First-principles data

formula  space group  case  theory  calculated band gap [eV]
Ti3SiO8  Cmmm, orthorhombic  shear strain of +1.2% between the [010] and [100] directions  RPBE  1.53